DFT results

Formula  Symmetry  System  Functional  Result  observed
YCuCs2Cl6  Fm-3m  -  PET-MAD-S 1.6 (machine-learned potential)  ΔE_f -2.1 eV atom⁻¹  -
ZrTiO4  Pmmn  -  r²SCAN  cell length a 3.478 Å; lattice constant b 3.513 Å; length of lattice vector c 10.39 Å; density 5.311 g/cm3; mean nearest-neighbor separation 1.986 Å  ZrTiO4 (orthorhombic, Pbcn): density = 5.15 g/cm³ (theoretical density from unit cell)
SnGe6SeTe6  Cm  +4.5% uniaxial deformation along [100]  GGA-PBE  cell length a 8.034 Å; lattice constant b 4.218 Å; length of lattice vector c 24.34 Å; density 5.705 g/cm3; mean nearest-neighbor separation 2.804 Å; shortest center-to-vertex distance in the Te coordination polyhedron 2.818 Å  -
B2NP  P-6m2  -  GFN1-xTB (tight binding)  atomic volume 13 A^3/atom  -